Computed values

With HISS, we obtain for a Ge vacancy near the interface of HfO2 on Ge(001) (7.5 Å into the Ge from interface 1, the upper (001) face of Ge against HfO2, at a site bonded to 4 Ge) (remark: one site in one model; shallow levels aren't counted; a nearby site is lower; a lower state of another sort isn't counted) a charge state of lowest formation energy with EF at the germanium valence band edge of 0.00 e and a charge state of lowest formation energy at the Ge conduction band minimum of -3 e.
Calculations on P substituting for Ge near the interface between GeO2 and Ge(001) (3.6 Å deep in Ge, measured from interface 1) with TASK (remark: one site in one model; shallow levels aren't counted) yield a charge state of lowest formation energy with EF at the germanium valence band edge of 1 e and a charge state of lowest formation energy at the Ge conduction band minimum of -1 e.